{"compound": "(112) slab of tetragonal MoSi₂ with one Sb atom substituted at the Mo site 3.1 Å below its Si-terminated surface", "method": "BEEF-vdW on rescaled rev-vdW-DF2 geometries", "remark": "the same calculation in rev-vdW-DF2 missed its lab check on pure metals; metastable, as a structure with a displaced host atom lies lower", "E_form(Sb_Mo) with respect to SbH₃(g) − 3/2 H₂(g) and solid Mo [eV]": 3.32, "E_segr from a like site at 5.0 Å depth to this site (negative if exothermic) [eV]": -1.02}
{"compound": "arsenic replacing one titanium atom 2.8 Å below the C54 TiSi₂(131) surface terminated by silicon and titanium", "system": "axis convention a < b < c, As relaxes away from the substitutional site", "method": "r2SCAN+rVV10 on rescaled rev-vdW-DF2 geometries", "remark": "the same calculation in rev-vdW-DF2 missed its lab check on pure metals; metastable, as a structure with a displaced host atom lies lower", "E_form(As_Ti) with respect to AsH₃(g) − 3/2 H₂(g) and solid Ti [eV]": 3.64, "E_segr from a like site at 4.6 Å depth to this site (negative if exothermic) [eV]": -0.08}
{"compound": "NiSi(111) slab with one N atom substituted at the Ni site 4.0 Å below its Ni/Si-terminated surface", "system": "N relaxes to an off-site position, axes chosen so that b < a < c", "method": "r2SCAN+rVV10 on rescaled rev-vdW-DF2 geometries", "remark": "the same calculation in rev-vdW-DF2 missed its lab check on pure metals", "substitution energy of N for Ni (N referenced to gas-phase NH₃ minus 3/2 H₂, Ni to ferromagnetic bulk Ni) [eV]": 2.46}
{"compound": "Ru(101̄0) with one Ru atom 0.7 Å below the surface replaced by Si", "method": "rev-vdW-DF2", "remark": "this method missed its lab check on pure metals", "E_sub (Si replacing Ru, solid Si and Ru as references) [eV]": -1.51, "E_segr from a like site at 4.6 Å depth to this site (negative if exothermic) [eV]": -1.22}